Computed values

amorphous Si3N4 with 4.3 NH2 and 4.3 NH per nm², reaction [CH3O3S]* + Mo(CO)6 → [CH3O3S]Mo(CO)5* + CO at a full inhibitor layer of methanesulfonic acid (bound by MeSO3H + NH2* → CH3SO3* + NH3; 3.4 per nm²), 1.16 nm² cell
functional: r2SCAN+rVV10
remark: not checked against measurements; its edge-sharing tetrahedra may be unusually reactive; one patch of a glass that a learned potential made; the slab has a lower form
transition-state energy relative to the separated reactants: 0.71 eV
transition-state energy relative to the adsorbed state: 1.38 eV
reaction energy from the separated reactants to the adsorbed products: 0.48 eV
reaction energy from the separated reactants to the separated products: 0.49 eV

gallium nitride (GaN), sodium replacing gallium, charge +1, spin 3/2, about C3v symmetry, nucleus: Ga with 4 N at 1.94 to 2.01 Å, 4.95 Å from the atom with the most spin
functional: DD-PBE0 on HSE06 geometries
CQ(⁶⁹Ga): 14.5 MHz
∫(ρ↑ − ρ↓) dV over the atom's Voronoi cell: 0.000 electrons

sapphire (Al2O3), interstitial nitrogen, charge state -3, free-carrier scattering neglected, defect concentration 1 × 10²⁰ cm⁻³
functional: HSE06 (partly with r2SCAN force constants) + T-matrix and Boltzmann transport
remark: the same calculation in r2SCAN missed its lab check on dopants that give free carriers; the defect's scattering is probably a little low
in-plane (⊥ c) lattice thermal conductivity at 300 K: 26.8 W/m-K
κph(300 K) along c: 27.1 W/m-K

chlorinated monoclinic HfO2(-111), with 9.2 Cl per nm², reaction Hf(Me2amd)* + Cl* + H(Me2amd)(g) → Hf(Me2amd)2* + HCl(g) (Me2amd = N,N'-dimethylacetamidinate) at a top Hf atom (originally bonded to 4 O and 3 Cl), 1.31 nm² cell
functional: ωB97M-V//r2SCAN+rVV10
remark: not checked against measurements; includes the strain of a crowded layer; may include a rearrangement of the surface
ΔE_uptake of the ligand: 0.14 eV